Calculated properties

At the HISS level, an O vacancy near the interface of amorphous Al2O3 on bixbyite In2O3(001) (1.9 Å into the amorphous Al2O3 from interface 2, at a site bonded to 3 Al) (remark: one site in one model; one charge is only metastable; the same calculation in HSE06 missed its lab check) shows an ε(+1/0) above EV of bixbyite In2O3 of 4.59 eV.

According to HSE06 + Boltzmann transport with a constant mean free path, YZnSn in P63/mmc (r2SCAN structure) (remark: the same calculation in r2SCAN missed its lab check) has a 1/(e·abs(mean RH)) at 295 K of 0.459 ×10²² cm⁻³ and a Hall mobility per nanometre of carrier mean free path (T = 295 K) of 2.43 cm²/(V s).

At the transition-state theory on ωB97M-V//r²SCAN+rVV10 level, the reaction N-[C3H7Cl2Si]* + HfCp(NMe2)3 → N-Hf(C5H5)(NMe2)2* + [C3H7Cl2Si]NMe2 (HfCp(NMe2)3 = (cyclopentadienyl)tris(dimethylamido)hafnium) at a full inhibitor layer of trichloro(propyl)silane (bound by Si(nPr)Cl3 + H* → SiC3H7Cl2* + HCl; 2.6 per nm²), less one molecule per cell, on amorphous Si3N4 with 4.3 NH2 and 4.3 NH per nm² (1.16 nm² cell, gas at 10 Pa) (remark: not checked against measurements; from a constrained structure, not a true saddle; its edge-sharing tetrahedra may be unusually reactive; one patch of a glass that a learned potential made; the final products' energy is unknown; the slab has a lower form; with estimated vibrations) shows a lg(r_net / s⁻¹) per site, competing pathways excluded, T = 150 °C of -41.0, a lg(r_net / s⁻¹) per site, competing pathways excluded, T = 250 °C of -34.5 and a lg(r_net / s⁻¹) per site, competing pathways excluded, T = 350 °C of -30.1.

At the DD-RSH-CAM level, Re incorporated on the Mo sublattice (ReMo) in 2H-molybdenum(IV) selenide in P63/mmc, No. 194 (remark: spin-orbit coupling matters here, and is left out; less sure for a partly filled d or f shell) shows a (+/0) donor level above the valence band of 0.92 eV and a donor ionization energy (+/0) of 0.46 eV.

According to r2SCAN, polar Pca2₁ Hf0.5Zr0.5O2 containing Mg on 3.12% of cation sites together with compensating O-site vacancies on 1.56% of O sites (coherent with the (001) plane of the polar phase at -2% biaxial strain, in its own most stable orientation, one SQS supercell (Zr16Hf15MgO63)) (remark: not checked against measurements) has a total energy relative to the ferroelectric orthorhombic (Pca2_1) film of -23.7 meV per formula unit.

According to PBE0-D3(BJ)//ωB97X-D3(BJ), dissociative ionization of gaseous MoCl4 into MoCl3 + Cl⁺ + 2 e⁻ by electron impact (remark: not checked against measurements) has a thermodynamic threshold (T = 0 K) of 16.40 eV.

According to HSE06, H_i near the SiO2/4H-SiC interface on the polar c-plane faces (1.1 Å into the amorphous SiO2 from interface 2, the C face, (000-1), of 4H-SiC against SiO2, bonded to 1 O at charge +1, bonded to 1 O at charge -1) (remark: one site in one model) has a net spin magnetic moment in charge state 0 of 1 Bohr magnetons, a shortest bond length of the H atom, to Si, charge state 0 of 1.465 Å, a partial charge of the hydrogen atom from intrinsic atomic orbitals, charge state 0 of -0.21 e and a largest atomic Hirshfeld spin population, on C, charge state 0 of 0.57 Bohr magnetons.

According to optB88-vdW//r²SCAN+rVV10, the reaction Mo(cht)(CO)3 → Mo(cht)(CO)2* + CO (Mo(cht)(CO)3 = tricarbonyl(cycloheptatriene)molybdenum) at a full inhibitor layer of bis(dimethylamino)dimethylsilane (bound by SiMe2(NMe2)2 + H* → SiC4H12N* + C2H7N; 1.8 per nm²) on amorphous Al2O3 with 7.2×10¹⁴ OH/cm² (1.11 nm² supercell) (remark: not checked against measurements; from a constrained structure, not a true saddle; one patch of a glass that a learned potential made; the constraint may raise the top; the slab has a lower form) has an apparent activation energy relative to the separated reactants of 1.60 eV, a ΔE‡ (from the adsorbed state) of 2.46 eV and an inhibitor-induced shift in transition-state energy (inhibited minus uninhibited surface, each at its best site) of 1.45 eV.

According to HSE06 on r²SCAN geometries, a Ga atom (neighbours O at 1.87, 1.89 and 1.89 Å; nearest metal Ga at 2.72 Å; 1.98 Å from the defect) with the most spin in its sphere at an O vacancy holding one H (charge 0; as H on metal; the missing O was bonded to 3 Ga; nearest metals Ga at 1.7 Å, Ga at 2.0 Å, Ga at 2.1 Å, Ga at 3.4 Å and Ga at 3.6 Å) in a-In–Ga–Zn–O with cation ratio In:Ga:Zn = 1:3:2 (remark: not checked against measurements; a learned potential made the glass; this method's Ga and In couplings were 30 to 70% too small in two measured radicals; the isotropic part lacks core polarization; this form is never the stable one in HSE06) has an isotropic hyperfine parameter for ⁶⁹Ga of 1767 MHz, a smallest-magnitude ⁶⁹Ga A-tensor principal value of 1699 MHz, a principal ⁶⁹Ga HFCC (middle in magnitude) of 1704 MHz and a principal value of A(⁶⁹Ga) with the largest magnitude of 1897 MHz.

According to r²SCAN + spin-orbit coupling + Boltzmann transport with a constant mean free path, LaMgRh in Pnma, No. 62 (at the r2SCAN equilibrium geometry, lattice constants ordered b < a < c) (remark: not checked against measurements) has a transverse orbital magnetoresistance Δρ/ρ at Bλ = 100 T nm (averaged over three axes) of 4.4 %, a transverse orbital magnetoresistance Δρ/ρ at Bλ = 1000 T nm (averaged over three axes) of 80 %, a longitudinal orbital magnetoresistance Δρ/ρ at Bℓ = 100 T nm, averaged over three axes of 1.5 % and a longitudinal orbital magnetoresistance Δρ/ρ at Bℓ = 1000 T nm, averaged over three axes of 18 %.

According to ωB97M-V//ωB97X-D3(BJ) (ωB97X-V for some structures), a reaction intermediate of MoOCl4 + AlH(CH3)2 → MoH(O)Cl3 + Al(CH3)2Cl (ligand exchange, gas phase) (in the singlet state, with the new bonds and those yet to be cleaved) (remark: not checked against measurements) has an enthalpy change from the free reactants at 298 K of -111.2 kJ/mol.

At the PBEsol level, Heusler Ni2NbSn (DFT-r2SCAN optimised crystal structure) (remark: the lattice has imaginary phonons at 295 K in one or more functionals) shows a ballistic-limit conductance per cross-sectional area, current crossing the (001) plane of 0.658 ×10¹⁵ S/m², a ballistic-limit conductance per cross-sectional area, current crossing the (110) plane of 0.673 ×10¹⁵ S/m² and a ballistic-limit conductance per cross-sectional area, current crossing the (111) plane of 0.700 ×10¹⁵ S/m².